Simulation summary

HSE06 hybrid DFT run on Heusler LiNi2Ge in Fm-3m, substitutional Co impurity at the Ni site (Co_Ni), 1 in 16 finished: electronic density of states near the Fermi level (within about 0.4 eV) = 0.450 states/eV per atom